DFT results

Calculations on an O vacancy with added N near the interface of orthorhombic Hf0.5Zr0.5O2(100) on amorphous SiO2 (0.3 Å into the orthorhombic Hf0.5Zr0.5O2 from interface 1) with HSE06 hybrid DFT (remark: one site in one model; a metastable level; includes a wider rearrangement of the stack; this method missed its lab check) yield a transition level above valence band of orthorhombic Hf0.5Zr0.5O2 (+3/+2) of 2.26 eV, a transition level above valence band of orthorhombic Hf0.5Zr0.5O2 (+2/+1) of 2.10 eV and a transition level above valence band of orthorhombic Hf0.5Zr0.5O2 (+1/0) of 2.22 eV.